Calculated properties

Calculations on a Br-for-C substitution in tetragonal YC₂ in No. 139 (1 in 16) with r²SCAN yield a DOS near E_F (about ±0.4 eV) of 0.243 states/eV per atom.

With BEEF-vdW, we obtain for Zn2IrPd5 in Cmmm a DOS near E_F (about ±0.4 eV) of 0.892 states/eV per atom.

With GGA-PBEsol, we obtain for Ta substituting for Fe (site 2 of 2) in 6H-BaFeO3 in P63/mmc (1 in 6) a DOS near E_F (about ±0.4 eV) of 0.231 states/eV per atom, a degree of spin polarisation around E_F of -70.01 %, a total magnetic moment per cell of 17 μ_B and a largest local magnetic moment (spin contribution) of 3.552 μ_B.

Calculations on a Nb-for-Mo substitution in cubic V₃Mo in No. 225 (1 in 8) with HSE yield a DOS near E_F (about ±0.4 eV) of 1.128 states/eV per atom.

Calculations on Ti2TaZn6 in P6/mmm with HSE yield a DOS near E_F (about ±0.4 eV) of 0.466 states/eV per atom.

With r2SCAN+rVV10, we obtain for orthorhombic Zr₃CoNiSi₃ in No. 38 a DOS near E_F (about ±0.4 eV) of 0.653 states/eV per atom.

With r²SCAN, we obtain for a neutral O interstitial in orthorhombic Pd₅Si in No. 63 (36-atom cell) a DOS near E_F (about ±0.4 eV) of 0.643 states/eV per atom.

Calculations on a neutral Ti vacancy (15-fold site) in Ti3GeN in Cmcm (30-atom cell) with r2SCAN+rVV10 yield a DOS near E_F (about ±0.4 eV) of 0.578 states/eV per atom.

With vdW-DF3-opt2, we obtain for a two-dimensional crystal of RuS a DOS near E_F (about ±0.4 eV) of 0.318 states/eV per atom.

With GGA-PBEsol, we obtain for a Ta-for-Ti substitution in A15 Ti₃Pd (1 in 24) a DOS near E_F (about ±0.4 eV) of 1.261 states/eV per atom.

With GGA-PBEsol, we obtain for a Be-for-Sn substitution in trigonal IrSn in No. 164 (1 in 18) a DOS near E_F (about ±0.4 eV) of 0.422 states/eV per atom.

With r2SCAN+rVV10, we obtain for a Co-for-Pt substitution in tetragonal MgPtIn₄ in No. 140 (1 in 4) a DOS near E_F (about ±0.4 eV) of 0.444 states/eV per atom.

Calculations on tetragonal Ga₈As₅N₃ in No. 139 with GGA-PBEsol yield a DOS near E_F (about ±0.4 eV) of 0.400 states/eV per atom.

Calculations on a Fe-for-Co substitution in monoclinic Mg₄Co in No. 15 (1 in 6) with WC yield a DOS near E_F (about ±0.4 eV) of 0.573 states/eV per atom, a degree of spin polarisation around E_F of -34.50 %, a total magnetic moment per cell of 6.564 μ_B and a largest local magnetic moment (spin contribution) of 2.249 μ_B.

Calculations on Fe substituting for Rh in TaRhCu4 in F-43m (1 in 4) with HSE yield a DOS near E_F (about ±0.4 eV) of 0.324 states/eV per atom, a degree of spin polarisation around E_F of -15.67 %, a total magnetic moment per cell of 1.372 μ_B and a largest local magnetic moment (spin contribution) of 3.117 μ_B.

Calculations on tetragonal VCu₄Ru₄ in No. 139 with GGA-PBEsol yield a DOS near E_F (about ±0.4 eV) of 0.894 states/eV per atom.

With GGA-PBEsol, we obtain for a neutral P-site vacancy (6-fold site) in hexagonal ZrFe₆P₄ in No. 187 (33-atom cell) a DOS near E_F (about ±0.4 eV) of 0.898 states/eV per atom, a degree of spin polarisation around E_F of -7.20 %, a total magnetic moment per cell of 2.787 μ_B and a largest local magnetic moment (spin contribution) of 1.101 μ_B.

Calculations on triclinic Pb₃Sn₂HgTe₆ in No. 2 with DFT-LDA yield a DOS near E_F (about ±0.4 eV) of 0.263 states/eV per atom.

Calculations on tetragonal Hf₃ZrRh₂ in No. 99 with r²SCAN yield a DOS near E_F (about ±0.4 eV) of 0.726 states/eV per atom.

With BEEF-vdW, we obtain for Ca2Ir4ZnGe3 in C222 a DOS near E_F (about ±0.4 eV) of 0.375 states/eV per atom.

Calculations on a neutral Hf antisite on the In site in hexagonal Hf₄ZnInN₂ in No. 187 (32-atom cell) with HSE yield a DOS near E_F (about ±0.4 eV) of 0.338 states/eV per atom.

Calculations on an Au-for-Pd substitution in tetragonal Ta₃Pd₂ in No. 139 (10% Au) with r2SCAN+SOC yield a DOS near E_F (about ±0.4 eV) of 0.682 states/eV per atom.

With GGA-PBEsol, we obtain for a neutral Ca-site vacancy in tetragonal CaAu₂Si₂ in No. 139 (25-atom cell) a DOS near E_F (about ±0.4 eV) of 0.358 states/eV per atom.

With r²SCAN, we obtain for güggenite (MgCu₂O₃) a DOS near E_F (about ±0.4 eV) of 0.344 states/eV per atom.

With GAM, we obtain for a neutral Mn antisite on the Cu site in cubic CuMn₂Se₄ in No. 227 (28-atom cell) a DOS near E_F (about ±0.4 eV) of 0.397 states/eV per atom, a degree of spin polarisation around E_F of 90.86 %, a total magnetic moment per cell of 34 μ_B and a largest local magnetic moment (spin contribution) of 4.219 μ_B.

With HISS, we obtain for a La-for-Ca substitution in orthorhombic CaCu₂O₃ in No. 59 (1 in 8) a DOS near E_F (about ±0.4 eV) of 0.213 states/eV per atom.

Calculations on a neutral Ca-site vacancy in trigonal Ca₂Au₃Zn₆ in No. 157 (33-atom cell) with SOGGA yield a DOS near E_F (about ±0.4 eV) of 0.411 states/eV per atom.

With optB88-vdW, we obtain for Cs2OsCl4Br2 in I4/mmm a DOS near E_F (about ±0.4 eV) of 0.472 states/eV per atom, a degree of spin polarisation around E_F of -80.55 % and a largest local magnetic moment (spin contribution) of 1.289 μ_B.

With SOGGA, we obtain for a C-for-B substitution in orthorhombic TiCuB in No. 63 (1 in 10) a DOS near E_F (about ±0.4 eV) of 0.298 states/eV per atom.

Calculations on Y7Co2Te2 in Imm2 with r²SCAN yield a DOS near E_F (about ±0.4 eV) of 0.854 states/eV per atom.

Calculations on Li8IrO6 in R-3 with TASK yield a DOS near E_F (about ±0.4 eV) of 0.222 states/eV per atom, a degree of spin polarisation around E_F of -71.23 % and a largest local magnetic moment (spin contribution) of 0.709 μ_B.

With DFT-LDA, we obtain for tetragonal Mg₄AlSn in No. 123 a DOS near E_F (about ±0.4 eV) of 0.356 states/eV per atom.